- AgZnAl₄ (C2/m): r²SCAN compression modulus 95 GPa
- Cd2(PO4)F (C2/c): r²SCAN enthalpy of formation -2.16 eV/atom
- LaSc₂Zr (Pmmm): r²SCAN enthalpy of formation 0.10 eV/atom
- Y5In2O2 (Imma): r²SCAN optical reflectivity R at 450 nm 42 %, optical reflectivity R at 550 nm 45 %, optical reflectivity R at 633 nm 49 %, optical reflectivity R at 650 nm 49 %
- Na₄SmTm₃Te₈ (R3̄m): r2SCAN+rVV10 (remark: 4f levels left out) hull distance 3 meV atom⁻¹, ρ 5.98 g/cm3, formation enthalpy with spin-orbit coupling -1.536 eV/atom
- SmCrS3 (Pnma): r²SCAN mean atoms-in-molecules (AIM) basin volume for Sm 16.9 Å³, mean atoms-in-molecules (AIM) basin volume for Cr 9.6 Å³, mean atoms-in-molecules (AIM) basin volume for S 22.4 Å³
- Hf₂Pd₉Te (P4/mmm): r²SCAN (ρλ)_max (worst transport axis) 50.6 ×10⁻¹⁶ Ω m²
- diaboleite (Pb₂Cu(OH)₄Cl₂): r2SCAN+U+rVV10 magnitude of e²qQ/h at the H site 0.276 MHz, highest zero-field quadrupole resonance frequency of the H nuclei 0.207 MHz
- CuFeO₃ (R3̄): r2SCAN+U hole effective mass in the ab plane 1.6 mₑ, m*h,∥c 3.1 mₑ
- Fr₂CrF₅ (P4/mmm): HSE06 computed minimum direct energy gap 4.96 eV, bandgap calculated with spin–orbit coupling (SOC) 4.87 eV
- CoO (R-3m): r2SCAN+U CBM effective mass 1.70 mₑ
- Ti₄WIr₃ (I4/mmm): r²SCAN enthalpy of formation -0.80 eV/atom